Simulation summary

* vacuum-separated ZrO2 (001) slab containing 4 cation planes and constructed from the non-centrosymmetric orthorhombic structure (space group Pca2_1), polar axis c, 1×2 cell, with 1 × (O²⁻ added on the positive face and O²⁻ taken off on the negative face) per 53 Å² cell: one-shot HSE06 on r2SCAN+rVV10 orbitals and geometries (remark: this method missed its lab check; it may have no barrier to the lower form; only metastable; the k-mesh can miss a band edge) depth of the bulk valence band maximum below the vacuum level of the positive polar face 7.81 eV, IE from the bulk valence band edge (P⁻ face) 8.67 eV
* isolated slab with 16 metal-atom layers built from bulk P21/c Hf0.5Zr0.5O2 in the (-101) orientation, Hf and Zr in alternate planes, bare: one-shot HSE06 on r2SCAN+rVV10 orbitals and geometries (remark: not checked against measurements; the k-mesh can miss a band edge) IP (average of both sides) 7.63 eV, χ (mean of both faces) 2.14 eV, calculated energy gap (counting any surface states) 5.49 eV
* isolated slab with 5 metal-atom layers built from bulk P21/c HfO2 in the (-111) orientation, 1×2 cell, bare: one-shot HSE06 on r2SCAN+rVV10 orbitals and geometries (remark: this method missed its lab check; the k-mesh can miss a band edge) ionization energy from the bulk VBM averaged over both surfaces 8.02 eV